* Au$_{2}$WS$_{4}$ (P-42m), -3% uniaxial strain parallel to [110]: PBE+D3(BJ) (remark: doubtful) static dielectric constant 7.9
* SbBN$_{2}$ (P-6m2), constrained to the AlBN$_{2}$ lattice: rev-vdW-DF2 (remark: doubtful) average Fermi velocity 3.529 10⁵ m/s
* CdF2, sheet, +0.8% uniaxial strain along a shortest lattice vector: HSEsol ionization potential (IP) 10.38 eV
* Hf$_{3}$V$_{2}$Ru$_{2}$In$_{4}$ (Pbam): DFT (PBE) net spin moment 0.00 μ_B/atom
* HgZn$_{2}$PSb (P4mm): DFT (PBE) (remark: doubtful) N(E) within ~0.2 eV of E$_{F}$ 0.342 states/eV per atom
* RbNaMnO$_{2}$ (Cccm): DFT (r2SCAN) net spin moment 0.00 μ_B/atom
* Cu$_{2}$ScAlO$_{4}$ (P-3m1): DFT (PBE) frequency of the lowest Γ-point optical mode (negative values denote imaginary frequencies) 56.80 cm-1, average high-frequency dielectric constant 5.714, orientationally averaged refractive index in the long-wavelength limit 2.390, birefringence n$_{∥}$ − n$_{⊥}$ relative to the optic axis -0.221
* ordered Ga$_{0.5}$In$_{0.5}$N (R-3m): PET-OMAD-S+D3(BJ) (machine-learned potential) formation energy from the elements -0.08 eV per atom
* platinum ditelluride (PtTe$_{2}$) (P-3m1): DFT (PBEsol) unit-cell edge length a 4.042 Å, cell length c 5.143 Å, ρ 10.27 g/cm^3, mean NN distance 2.695 Å [experimental value: a = 4.018, c = 5.212 Å (CdI2 type), density 10.16 g/cm³ (moncheite)]
* ScZnInO$_{4}$ (R3m), under biaxial strain of +1.5% in the (11-20) plane: MACE-MPA-0 (machine-learned potential) cell volume per atom 13.3 Å³/atom
* FeAu$_{2}$Ni (P4/mmm): vdW-DF-C09 (remark: not the ground state) N(E) within ~0.2 eV of E$_{F}$ 1.346 states/eV per atom, average Fermi velocity 2.252 10⁵ m/s, spin polarisation of the electronic states near the Fermi level -75.44 %, maximum site-projected spin moment 3.096 μ_B
* ruthenium dioxide (RuO$_{2}$) (Fm-3m): GFN1-xTB (tight binding) ΔE relative to the rutile structure 352.8 meV atom⁻¹
* MgB$_{2}$H$_{8}$ (P-3m1): PBE0@PBE calculated band gap 6.84 eV
* Li$_{5}$PS$_{4}$Cl$_{2}$ (Amm2): DFT (PBE) cell volume per atom 18.9 Å³/atom
* Sr2FeO3F (P4/nmm): PBE+U unit-cell edge length a 3.909 Å, cell length c 13.27 Å [experimental value: a = 3.866, c = 13.177 Å]
* Fe$_{3}$GaBi (R-3m), under biaxial strain of -0.8% in the (0001) plane: DFT (PBE) unit-cell edge length a 5.321 Å, cell length c 18.70 Å, ρ 9.695 g/cm^3, mean NN distance 2.571 Å, minimum first-shell coordination distance d$_{min}$ of Bi 2.699 Å, longest Bi–X distance (X = first-shell neighbor) 3.500 Å
* LiAuCl$_{2}$ (R-3m): r²SCAN+D3(BJ) formation energy from the elements -0.97 eV per atom
* CoPd3Cu2Sn6 (P-3m1), -3% uniaxial strain along [0001], other dimensions held: DFT (r2SCAN) (remark: doubtful: the average over energy may be far from the value at the Fermi level itself, and can even change the other way) N(E) within ~0.4 eV of E$_{F}$ 0.463 states/eV per atom
* tetragonal barium titanate (P4mm), +1.6% uniaxial strain parallel to [001]: DFT (r2SCAN) (remark: doubtful) m$_{e}$* 0.72 m0 [experimental value: BaTiO3 (P4mm): electron mass 6.5 m_e (n-type)]
* LaScAl2O6 (Imm2): DFT (PBEsol) m$_{e}$* 1.60 m0
* ordered Cd$_{0.5}$Zn$_{0.5}$Te (Cm), under biaxial strain of -3% in the (001) plane: optB88-vdW m$_{e}$* 0.07 m0
* Hf$_{3}$Si$_{3}$N$_{8}$ (C2): GLLB-SC m$_{e}$* 0.69 m0
* ordered In$_{0.5}$Al$_{1.5}$O$_{3}$ (R3), under biaxial strain of -0.75% in the (10-10) plane: DFT (PBEsol) m$_{e}$* 0.36 m0
* NaAgCl$_{2}$ (P-3m1), under biaxial strain of -0.75% in the (0001) plane: GLLB-SC harmonic average of the effective mass of holes over crystal directions 1.386 m0